Calculated properties

* reaction Rh(CH2CHCHCH2)Cp(g) + 47/2 H2O2(g) → Rh(s) + 9 CO2(g) + 29 H2O(g): r²SCAN+rVV10//rev-vdW-DF2 (remark: this method missed its lab check, putting depositions too far uphill) electronic reaction energy -76.51 eV, reaction free energy with each gas at 1 bar (200 °C) -85.57 eV, reaction free energy with each gas at 1 bar (300 °C) -87.37 eV, reaction free energy with each gas at 1 bar (400 °C) -89.12 eV
* reaction NiCp(NO)(g) + 2/3 Si3H8(g) → NiSi2(s) + 1/3 CpH(g) + 2/3 C2H2(g) + HCN(g) + CO(g) + 3 H2(g): r²SCAN+rVV10//rev-vdW-DF2 (remark: this method missed its lab check, putting depositions too far uphill) electronic reaction energy 0.23 eV, reaction free energy with each gas at 1 bar (200 °C) -2.78 eV, reaction free energy with each gas at 1 bar (300 °C) -3.33 eV, reaction free energy with each gas at 1 bar (400 °C) -3.89 eV
* deposition of TaSi2(s) from Ta(CH3O)5(g) and 2/3 Si3H8(g), releasing 5 CO(g) and 61/6 H2(g): r²SCAN+rVV10//rev-vdW-DF2 (remark: this method missed its lab check, putting depositions too far uphill) electronic reaction energy 11.01 eV, reaction free energy with each gas at 1 bar (200 °C) 1.04 eV, reaction free energy with each gas at 1 bar (300 °C) -0.63 eV, reaction free energy with each gas at 1 bar (400 °C) -2.30 eV
* reaction Ru(acac)3(g) + 3/4 (CH3)3CNH2(g) → Ru(s) + 57/8 C2H4(g) + 3 CO2(g) + 3/4 HCN(g), acac: acetylacetonate: r²SCAN+rVV10//rev-vdW-DF2 (remark: this method missed its lab check, putting depositions too far uphill) electronic reaction energy 7.19 eV, reaction free energy with each gas at 1 bar (200 °C) -0.33 eV, reaction free energy with each gas at 1 bar (300 °C) -1.75 eV, reaction free energy with each gas at 1 bar (400 °C) -3.14 eV
* reaction 3/10 Mo3Si(s) + MoCl5(g) → 19/10 MoCl2(s) + 3/10 SiCl4(g): RPBE//rev-vdW-DF2 (remark: this method missed its lab check, putting depositions too far uphill) electronic reaction energy -1.66 eV, reaction free energy with each gas at 1 bar (200 °C) -0.74 eV, reaction free energy with each gas at 1 bar (300 °C) -0.56 eV, reaction free energy with each gas at 1 bar (400 °C) -0.38 eV
* reaction Mo(acac)3(g) + 27/10 SiH4(g) → Mo(s) + 27/10 SiH3OC(CH3)(CHC(CH3)(O))(g) + 3/10 CO2(g) + 6/5 CH4(g), acac: acetylacetonate: RPBE//rev-vdW-DF2 (remark: this method missed its lab check, putting depositions too far uphill) electronic reaction energy -0.95 eV, reaction free energy with each gas at 1 bar (200 °C) -1.34 eV, reaction free energy with each gas at 1 bar (300 °C) -1.47 eV, reaction free energy with each gas at 1 bar (400 °C) -1.59 eV
* the reaction Ti(N(CH3)2)3Cp(g) + 2 SiH2Cl2(g) → TiSi2(s) + CpH(g) + 3 CH3NCH2(g) + H2(g) + 4 HCl(g): r²SCAN+rVV10//rev-vdW-DF2 (remark: this method missed its lab check, putting depositions too far uphill) electronic reaction energy 7.86 eV, reaction free energy with each gas at 1 bar (200 °C) 3.29 eV, reaction free energy with each gas at 1 bar (300 °C) 2.45 eV, reaction free energy with each gas at 1 bar (400 °C) 1.62 eV
* overall reaction W(C6H6)2(g) + 4 SiH3Cl(g) = WSi2(s) + 2 SiCl2(g) + 6 C2H2(g) + 6 H2(g): RPBE//rev-vdW-DF2 (remark: this method missed its lab check, putting depositions too far uphill) electronic reaction energy 11.95 eV, reaction free energy with each gas at 1 bar (200 °C) 4.78 eV, reaction free energy with each gas at 1 bar (300 °C) 3.45 eV, reaction free energy with each gas at 1 bar (400 °C) 2.11 eV
* reaction Pt(CH3)2(CO)2(g) + SiH3CH3(g) → PtSi(s) + 2 CO(g) + 3/2 H2(g) + 3 CH3(g): optB88-vdW//rev-vdW-DF2 (remark: this method missed its lab check, putting depositions too far uphill) electronic reaction energy 4.83 eV, reaction free energy with each gas at 1 bar (200 °C) 1.51 eV, reaction free energy with each gas at 1 bar (300 °C) 0.92 eV, reaction free energy with each gas at 1 bar (400 °C) 0.33 eV
* reaction IrCl(CO)3(g) + 1/2 [AlI3]2(g) → Ir(s) + AlClI2(g) + 3 CO(g) + 1/2 I2(g): optB88-vdW//rev-vdW-DF2 (remark: this method missed its lab check, putting depositions too far uphill) electronic reaction energy 2.37 eV, reaction free energy with each gas at 1 bar (200 °C) 0.16 eV, reaction free energy with each gas at 1 bar (300 °C) -0.26 eV, reaction free energy with each gas at 1 bar (400 °C) -0.68 eV
* reaction CoCp(CO)2(g) + 5/2 H2(g) → Co(s) + CH3CHCH2(g) + C2H4(g) + 2 CO(g): RPBE//rev-vdW-DF2 (remark: this method missed its lab check, putting depositions too far uphill) electronic reaction energy 0.45 eV, reaction free energy with each gas at 1 bar (200 °C) -0.05 eV, reaction free energy with each gas at 1 bar (300 °C) -0.21 eV, reaction free energy with each gas at 1 bar (400 °C) -0.36 eV
* reaction Ni(dmap)2(g) → Ni(s) + 2 CH3N(CH3)CH2C(CH3)O(g) + H2(g), dmap: 1-dimethylamino-2-propoxide: rev-vdW-DF2 (remark: this method missed its lab check, putting depositions too far uphill) electronic reaction energy 1.03 eV, reaction free energy with each gas at 1 bar (200 °C) -1.21 eV, reaction free energy with each gas at 1 bar (300 °C) -1.61 eV, reaction free energy with each gas at 1 bar (400 °C) -2.01 eV